crystal  space group  functional  result
Y2NiIr4Si3  P-4m2, no. 115  r²SCAN  EFG tensor eigenvalue Vzz for Y 2.83 ×10²¹ V/m²; asymmetry parameter of the electric field gradient at Y 0.44; EFG tensor eigenvalue Vzz for Ni -0.30 ×10²¹ V/m²; asymmetry parameter of the electric field gradient at Ni 0.00; Ni quadrupolar coupling constant CQ (absolute value) 1.18 MHz; highest-frequency Ni NQR line 0.592 MHz
BaBiAs2  C2/m, no. 12  r2SCAN+rVV10  stiffness coefficient c44 13.1 GPa; stiffness coefficient c55 30.2 GPa; stiffness coefficient c66 25.6 GPa; stiffness coefficient c15 4.0 GPa; stiffness coefficient c25 0.6 GPa; stiffness coefficient c35 -1.7 GPa
LaCr2Si2C  P4/mmm  r²SCAN  occupied Si 3p band center relative to the Fermi level -3.38 eV; electron occupation of the 2p subshell per carbon atom 3.2; occupied C 2p band center relative to the Fermi level -4.18 eV
SrAl5  P6/mmm, no. 191  r²SCAN  real part of the relative permittivity at 633 nm -12; imaginary part of the dielectric constant at a wavelength of 633 nm 27